Computed values

| formula | space group | case | theory | calculated VBM–CBM gap [eV] | measured |
|---|---|---|---|---|---|
| Nb₄SiBi₂ | - | (100) film, ≈10-Å-thick layer, indices in the ordered crystal's lattice basis | HSE06 | 0.00 | - |
| Heusler TaNi₂Al(110) surface | - | t_film = 6.3 Å | HSEsol+SOC | 0.00 | bulk TaNi2Al (Heusler, Fm-3m): band gap = 0 eV (a metal, no gap) |
| Al3PAs2 | C2 | (100) surface, 17.8 Å film | HISS | 1.95 | - |
| Hf₂Ni₂Sn(100) surface | P4₂/mnm, #136 | t_film = 10.5 Å | r2SCAN+rVV10 | 0.00 | - |
| MgTiO3 | P-1 | (010) surface, 9.7 Å film | r2SCAN | 3.76 | bulk MgTiO3 (R-3): band gap = 3.7 eV (298 K) |
| YAP (YAlO₃) | - | (001) face, t_film = 5.2 Å | HSE06 | 4.89 | - |
| ordered CdS₀.₇₅Te₀.₂₅(112̄0) surface | R3m, #160 | t_film = 8.5 Å | SG4 | 1.44 | - |
| PbSbO₂I | - | (110) film, ~11 Å thick, indexed on the ordered crystal's axes, outermost I replaced by Br | HSE06 | 3.31 | - |